DFT results

compound; symmetry; case; theory; surface energy σ [J/m^2]
monoclinic Ni1 Pt3 Si4; P2_1/m; (010) face, 8.8 Å thick; r2SCAN; 1.65